Crystal & Theory & Remark & Adsorption energy from the free atom, once it has entered or rearranged the surface [eV] \\
\hline
lone Rh adatom on stepped Pd(111) at the B step (triangular microfacet) & DFT (PBEsol) & the same calculation in r2SCAN+rVV10 missed its lab check on metal adatoms; the program warned about an electronic state; one such structure, met by chance & -5.689 \\
lone Pt adatom on stepped Mg(0001) at the B step (triangular microfacet) & r2SCAN+rVV10 & this method missed its lab check on metal adatoms; one such structure, met by chance & -7.661 \\